Computed values

When Er2CuGe4O12 (No. 2) is calculated with DFT (r2SCAN), the formation energy from the elements is -2.3 eV/atom.

We ran hybrid DFT (HSE06) on DyAlCO (No. 166) (remark: 4f levels left out) and found that its theoretical min. direct gap is 1.77 eV and its theoretical band gap including spin-orbit coupling is 1.14 eV.